Simulation summary

Within DFT (r2SCAN), W2Cr (Cmcm) is found to have a bulk modulus B of 301 GPa.
Ca2Rh3Ir3B4 (P2/m) was studied in DFT (r2SCAN), where its bulk modulus B equals 224 GPa.
Within DFT (r2SCAN), Sc3Au4 (I4/mmm) is found to have a bulk modulus B of 109 GPa.
C4H14N2O7S2Zn (P-1) was studied in r2SCAN+rVV10, where its bulk modulus B equals 24 GPa.
Within DFT (r2SCAN), Hf6PtSn (Pm-3) is found to have a bulk modulus B of 129 GPa.
Within DFT (r2SCAN), ZrCu2Zn (Fm-3m) is found to have a bulk modulus B of 137 GPa.
Within DFT (r2SCAN), YZnPO (R-3m) is found to have a bulk modulus B of 108 GPa.
NbAuZn2 (P4/mmm) was studied in DFT (r2SCAN), where its bulk modulus B equals 147 GPa.
Within DFT (r2SCAN), WIr5Ga4 (P4/mmm) is found to have a bulk modulus B of 264 GPa.
Within DFT (r2SCAN), Mg3Pd4Bi (R-3m) is found to have a bulk modulus B of 102 GPa.
ordered Mg0.5Cd0.5Te0.5Se0.5 (R3m) was studied in r2SCAN+rVV10, where its bulk modulus B equals 45 GPa.
Ti3TaCo4 (R-3m) was studied in DFT (r2SCAN), where its bulk modulus B equals 177 GPa.